First-principles data

monoclinic Cu₂GeSe₃ [Cm, monoclinic] / SevenNet-l3i5 (machine-learned potential) / shear modulus (Hill average): 15.18 GPa / Young's modulus (Hill average): 41.78 GPa / highest zone-centre vibration of the computed cell: 243.0 cm⁻¹ / energy relative to the Cc order: 44.30 meV/atom / Poisson's ratio (Hill average): 0.377 / longitudinal speed of sound in a polycrystal: 3.770 km/s; vs experimental value: Cu2GeSe3 (high-temperature cubic, F-43m): longitudinal speed of sound = 4.02 km/s (polycrystal, ultrasonic)
trigonal Ti₃Ta₂NbC₆ [P3m1, trigonal] / PET-MAD-S 1.6 (machine-learned potential) / shear modulus (Hill average): 169.4 GPa / Young's modulus (Hill average): 413.5 GPa / elastic constant C11: 463.1 GPa / elastic constant C12: 123.0 GPa / elastic constant C13: 155.6 GPa / elastic constant C33: 424.4 GPa
rhombohedral TiWCo₄ [R3̄m, rhombohedral] / MACE-MPA-0 (machine-learned potential) / shear modulus (Hill average): 84.23 GPa / Young's modulus (Hill average): 221.2 GPa / elastic constant C11: 330.5 GPa / elastic constant C12: 157.7 GPa / elastic constant C13: 129.8 GPa / elastic constant C33: 287.9 GPa
trigonal Ti₂MoCN₂ [P3m1, trigonal] / PET-OMAD-S (machine-learned potential) / shear modulus (Hill average): 141.1 GPa / Young's modulus (Hill average): 360.2 GPa / elastic constant C11: 452.6 GPa / elastic constant C12: 153.2 GPa / elastic constant C13: 199.1 GPa / elastic constant C33: 409.8 GPa
orthorhombic Ta₂MoTiSi₄ [Pmm2, orthorhombic] / PET-OMAD-S (machine-learned potential) / shear modulus (Hill average): 53.84 GPa / Young's modulus (Hill average): 146.6 GPa / Poisson's ratio (Hill average): 0.362 / longitudinal speed of sound in a polycrystal: 5.389 km/s / transverse speed of sound in a polycrystal: 2.509 km/s / elastic Debye temperature: 341.1 K
trigonal CuGaOS [P3m1, trigonal] / MACE-MPA-0 (machine-learned potential) / shear modulus (Hill average): 12.04 GPa / Young's modulus (Hill average): 34.43 GPa / elastic constant C11: 101.2 GPa / elastic constant C12: 94.26 GPa / elastic constant C13: 51.52 GPa / elastic constant C33: 134.4 GPa
tetragonal NbAs [I4₁md, tetragonal], in the NbP lattice / DFT-PBEsol / shear modulus (Hill average): 112.3 GPa / Young's modulus (Hill average): 296.1 GPa / elastic constant C11: 413.0 GPa / elastic constant C12: 251.2 GPa / elastic constant C13: 207.6 GPa / elastic constant C33: 318.2 GPa
rock-salt InN / GFN1-xTB (tight binding) / shear modulus (Hill average): 71.91 GPa / Young's modulus (Hill average): 180.7 GPa / elastic constant C11: 288.1 GPa / elastic constant C12: 41.67 GPa / elastic constant C44: 49.36 GPa / Poisson's ratio (Hill average): 0.257